First-principles data

SrSn3Se4 [Pm-3m] / r2SCAN with spin-orbit coupling / r²SCAN bandgap E_g with SOC 0.05 eV
Sb2As2Se3 [R-3m] / r2SCAN with spin-orbit coupling / r²SCAN bandgap E_g with SOC 0.00 eV
Hg2PoS [R3m] / r2SCAN with spin-orbit coupling / r²SCAN bandgap E_g with SOC 0.11 eV